Calculated properties

DFT-r2SCAN run on amorphous gallium zinc oxide with an atomic Ga:Zn ratio of 2:1, Ga atom (bonded to 4 O; 2.81 Å from the defect) at an O vacancy (charge +2; the missing O was bonded to 2 Ga and 1 Zn; nearest metals Zn at 2.4 Å, Ga at 2.5 Å, Ga at 2.8 Å, Ga at 2.9 Å and Zn at 3.3 Å) (remark: such values missed their lab check; a learned potential made the glass) finished: quadrupole coupling C_Q of ⁷¹Ga = 17.8 MHz, field-gradient asymmetry η = 0.60
HSE06 on r²SCAN geometries run on amorphous gallium zinc oxide with an atomic Ga:Zn ratio of 5:1, Ga atom (bonded to 4 O; 3.82 Å from the defect) at an O vacancy (charge +2; the missing O was bonded to 2 Ga and 1 Zn; nearest metals Ga at 2.0 Å, Ga at 2.1 Å, Zn at 2.5 Å, Ga at 3.6 Å and Zn at 3.7 Å) (remark: such values missed their lab check; a learned potential made the glass) finished: quadrupole coupling C_Q of ⁷¹Ga = -29.7 MHz
LAK on r²SCAN geometries run on amorphous indium gallium oxide with an atomic In:Ga ratio of 1:5, Ga atom (bonded to 5 O; to 4 O without the defect; 2.48 Å from the defect) at interstitial H (charge -1; as a hydroxyl; nearest metals Ga at 2.4 Å, Ga at 2.5 Å, In at 2.6 Å, Ga at 3.0 Å and Ga at 3.1 Å) (remark: such values missed their lab check; a learned potential made the glass; metals trap two of the electrons, and in HSE06 such forms are almost never as stable as charge +1) finished: quadrupole coupling C_Q of ⁷¹Ga = -16.1 MHz
HSE06 on r²SCAN geometries run on amorphous InGaZnO_x (In/Ga/Zn molar ratio 3/2/1), Ga atom (bonded to 4 O at 1.86 to 1.91 Å), defect-free, melt-quenched sample 5 (remark: such values missed their lab check; a learned potential made the glass) finished: quadrupole coupling C_Q of ⁷¹Ga = 13.3 MHz
LAK on r²SCAN geometries run on amorphous InGaZnO_x (In/Ga/Zn molar ratio 4/2/3), Ga atom (bonded to 4 O; 2.54 Å from the defect) at an O vacancy (charge +2; the missing O was bonded to 2 In, 1 Ga and 1 Zn; nearest metals In at 2.1 Å, Zn at 2.3 Å, Ga at 2.5 Å, In at 2.7 Å and In at 3.4 Å) (remark: such values missed their lab check; a learned potential made the glass) finished: quadrupole coupling C_Q of ⁷¹Ga = -28.1 MHz
DFT-r2SCAN run on Ga2O3 in the amorphous phase, Ga atom (bonded to 5 O at 1.86 to 2.05 Å), defect-free, melt-quenched sample 8 (remark: such values missed their lab check; a learned potential made the glass; the sign means little, as η is near 1) finished: quadrupole coupling C_Q of ⁷¹Ga = 9.4 MHz, field-gradient asymmetry η = 1
DFT-r2SCAN run on amorphous InGaZnO_x (In/Ga/Zn molar ratio 2/3/1), Ga atom (bonded to 4 O at 1.80 to 1.90 Å), defect-free, melt-quenched sample 8 (remark: such values missed their lab check; a learned potential made the glass; the sign means little, as η is near 1) finished: quadrupole coupling C_Q of ⁷¹Ga = 14.0 MHz, field-gradient asymmetry η = 0.91
LAK on r²SCAN geometries run on amorphous gallium zinc oxide with an atomic Ga:Zn ratio of 1:2, Ga atom (bonded to 4 O; 3.55 Å from the defect) at an O vacancy holding two H (charge +2; as one H on metal and a hydroxyl; the missing O was bonded to 1 Ga and 3 Zn; nearest metals Zn at 1.7 Å, Zn at 2.0 Å, Zn at 2.9 Å, Ga at 3.0 Å and Zn at 3.1 Å) (remark: such values missed their lab check; a learned potential made the glass; includes a lasting rearrangement of the glass; the sign means little, as η is near 1) finished: quadrupole coupling C_Q of ⁷¹Ga = 8.5 MHz